{"formula": "AlVC2", "sg": "P63mc", "case": "neutral H interstitial, 32-atom cell", "xc": "LDA", "remark": "doubtful", "net spin moment of the cell [μB]": 0.256, "largest spin moment on one atom [μB]": 0.087}
{"formula": "tetragonal ordered Hf0.4Zr0.6O2", "sg": "I4/mmm", "case": "O-site N (N(O)) (site 3 of 3), doped with 10% nitrogen", "xc": "LDA", "remark": "doubtful: the moment doesn't fit the electron count, so bands are partly filled on this k-mesh", "net spin moment of the cell [μB]": 0.714, "largest spin moment on one atom [μB]": 0.378}
{"formula": "tetragonal Sr2NiTeO6", "sg": "I4/m", "case": "Sr-site Lu (Lu(Sr)), 1 out of 6", "xc": "PBEsol", "remark": "not the ground state", "net spin moment of the cell [μB]": 5.006, "largest spin moment on one atom [μB]": 1.398}
{"formula": "trigonal ordered Mg0.25Zn0.75O", "sg": "P3m1", "case": "neutral Mg vacancy (V(Mg)) (site 2 of 2), cell size N_atoms = 48", "xc": "r²SCAN", "remark": "doubtful: the moment doesn't fit the electron count, so bands are partly filled on this k-mesh", "net spin moment of the cell [μB]": 1.75, "largest spin moment on one atom [μB]": 0.307}